Within PBEsol, NbMoF$_6$ (P4/mmm) (remark: doubtful: the cell isn't fully relaxed) is found to have a formation energy of -2.33 eV per atom.
Sr$_2$IrNi (R3m) was studied in revTPSS (remark: doubtful: it includes the strain energy of another functional's geometry), where its formation energy equals -0.06 eV per atom.
Within PBEsol, Sc2CuAgTe4 (Ima2) is found to have a formation energy of -0.76 eV per atom.
Within r2SCAN, Sn2Hg2SeTe3 (R-3m) is found to have a formation energy of -0.17 eV per atom.
Within r2SCAN, Lu$_2$Re$_2$C$_3$ (C2/m) is found to have a formation energy of -0.39 eV per atom.
CrMn2 (Fd-3m) was studied in MACE-MPA-0 (machine-learned potential), where its formation energy equals 0.08 eV per atom.
CH$_6$F$_6$N$_3$As (R$\bar{3}$m) was studied in rVV10, where its formation energy equals -1.20 eV per atom.
Within MACE-MPA-0+D3(BJ) (machine-learned potential), MgHgBe2Te4 (R3m) is found to have a formation energy of -0.28 eV per atom.
Zr$_3$Te$_2$Se (R32) was studied in optPBE-vdW, where its formation energy equals -1.00 eV per atom.
TaWO4 (Pmn21) was studied in PBEsol, where its formation energy equals -2.30 eV per atom.
Within r2SCAN, BeCu2PbSe4 (I-42m) is found to have a formation energy of -0.43 eV per atom.
MoSe$_3$ (Cmcm) was studied in r2SCAN+rVV10, where its formation energy equals -0.08 eV per atom.